{"formula": "CrTiB2", "sg": "Amm2", "xc": "r²SCAN", "interband part of Im ε(ω) at a photon energy of 0.5 eV": 62, "interband part of Im ε(ω) at a photon energy of 0.75 eV": 57, "interband part of Im ε(ω) at a photon energy of 1 eV": 50, "interband part of Im ε(ω) at a photon energy of 1.25 eV": 44, "interband part of Im ε(ω) at a photon energy of 1.5 eV": 31, "interband part of Im ε(ω) at a photon energy of 2 eV": 19}
{"formula": "Nb3SIBr3Cl3", "sg": "P3m1", "xc": "r²SCAN+rVV10", "occupation n_4d per Nb atom": 4.0, "DOS-weighted average of E − E_VBM over occupied Nb 4d states [eV]": -2.63, "occupation n_3p per S atom": 4.3, "DOS-weighted average of E − E_VBM over occupied S 3p states [eV]": -3.00, "occupation n_5p per I atom": 5.2, "DOS-weighted average of E − E_VBM over occupied I 5p states [eV]": -2.63}
{"formula": "LiHfAu", "sg": "P4/nmm", "xc": "r²SCAN", "average Bader charge of Li [e]": 0.85, "average Bader charge of Au [e]": -1.72}
{"formula": "Ga6Ca5O14", "sg": "Cmc2_1", "xc": "r²SCAN shifted to the HSE06 gap", "RI (long-wavelength limit)": 1.75, "electronic dielectric constant": 3.08, "refractive index at 589 nm": 1.78, "long-wavelength birefringence": 0.025, "Δn(589 nm)": 0.026, "Abbe number": 43}